Calculations on AgCuIn2S4 [P1] with DFT (LDA) (remark: doubtful: it includes the strain energy of another functional's geometry) yield an energy relative to the I-42m order of 30.16 meV/atom.
Calculations on Sc2OsNi [P4/mmm] with DFT-r2SCAN yield a bulk modulus of 140 GPa.
With DFT-r2SCAN, we obtain for BeCd5Te6 [P3m1] (+2.4% biaxial strain in the (11-20) plane, other dimensions held) a hole mass (harmonic mean over directions) of 0.287 m_e, an energy relative to the unstrained cell of 10.30 meV/atom and a mean in-plane stress, positive in tension of 2.111 GPa.
With DFT-r2SCAN, we obtain for Pd3NiGe4 [Pm] a formation energy of -0.4 eV/atom.